DFT results

| compound | symmetry | case | method | remark | result |
|---|---|---|---|---|---|
| LiCu3Ge2O6 | R-3c, rhombohedral | - | DFT-HSE06 | - | calculated E_g 2.51 eV |
| Tl3LaS3 | P21/m | - | r2SCAN+rVV10 | - | pressure coefficient of the mean refractive index 123.31 10⁻³ per GPa; maximum acousto-optic figure of merit M_2 for longitudinal waves 898.00 10⁻¹⁵ s³/kg; maximum Brillouin figure of merit n⁷p²/(ρv) 5070.4 10⁻⁹ m² s/kg |
| AlSF | I-4m2 | - | DFT-r2SCAN | - | bulk modulus B 104 GPa |
| CaSe2(100) surface | Pa-3, cubic | - | DFT-r2SCAN | - | valence band maximum below the vacuum level 5.49 eV |
| CaAs2O6 | P-31m | - | DFT-r2SCAN | - | average volume per atom 11.5 Å3/atom |
| BeWO4 | I41/amd | temperature: 300 | DFT-r2SCAN | - | phonon thermal conductivity along the c axis at 300 K from r2SCAN Boltzmann transport calculations 20.06 W/m·K |
| CsReO4 | R3, rhombohedral | - | PBE0 | - | average volume per atom 23.9 Å3/atom |
| ScWC2 | P63/mmc | wavelength: 633, thickness: 10 | DFT-r2SCAN | - | CIELAB b* -11; CIE 1976 a,b chroma 15; planar-surface α_s 55 %; daylight transmittance at a film thickness of 10 nm 41 %; width of the hyperbolic energy window 0.00 eV; reflectivity difference ΔR between polarisations at λ = 633 nm 3 points |
| Li2CuVSe2S2 | P2, monoclinic | - | DFT-r2SCAN | - | crystal density 2.92 g/cm^3; E_compound − E_competing phases 18 meV/atom; cohesive energy 3.85 eV per atom |
| Tm4B6O15 | C2/c | - | DFT-r2SCAN | 4f moments left out | net magnetic moment μ 0.00 Bohr magnetons per atom |
| HgTiMoO6 | Pbcn, orthorhombic | - | r2SCANh | - | average volume per atom 12.0 Å3/atom |
| CuBe4N3 | R-3m, rhombohedral | gap: HSE06, wavelength: 589, thickness: 500 | r2SCAN+rVV10 with independent particles and HSE06's gap, where absorption reaches 1 per μm | by direct transitions alone, 0.24 eV above the indirect gap | photon energy at α = 1 × 10⁴ cm⁻¹ 2.24 eV |